Mn2FeGe3 in Cmmm / LDA / density of states within about 0.2 eV of the Fermi level: 0.590 states/eV per atom / spin polarisation near the Fermi level: -18.24 % / shear modulus (Hill average): 98.12 GPa / Young's modulus (Hill average): 248.0 GPa / largest spin moment on one atom: 1.743 μB / magnetocrystalline anisotropy (positive for an easy axis): -0.056 meV/atom
NaZr3O6 (sodium zirconium oxide) in Cm / r²SCAN / density of states within about 0.2 eV of the Fermi level: 0.330 states/eV per atom
Mn2SbBi in R-3m / GGA-PBEsol / density of states within about 0.2 eV of the Fermi level: 0.563 states/eV per atom / mean Fermi velocity: 5.470 10⁵ m/s / spin polarisation near the Fermi level: -12.88 % / shear modulus (Hill average): 25.91 GPa / Young's modulus (Hill average): 68.35 GPa / elastic constant C11: 96.40 GPa
CrCu7 intermetallic in Fm-3m / r2SCAN+rVV10 / density of states within about 0.2 eV of the Fermi level: 0.328 states/eV per atom / spin polarisation near the Fermi level: -25.47 % / largest spin moment on one atom: 3.536 μB
SrPtGe2 in R-3m / vdW-DF3-opt1 / density of states within about 0.2 eV of the Fermi level: 0.311 states/eV per atom / mean Fermi velocity: 7.044 10⁵ m/s
SrRh2SiGe in P4/nmm / r²SCAN (remark: doubtful) / density of states within about 0.2 eV of the Fermi level: 0.515 states/eV per atom
LaAlO (lanthanum aluminum oxide) in P4/nmm / HSE / density of states within about 0.2 eV of the Fermi level: 0.384 states/eV per atom
rock-salt YTe in Fm-3m / HSE / density of states within about 0.2 eV of the Fermi level: 0.479 states/eV per atom / mean Fermi velocity: 9.629 10⁵ m/s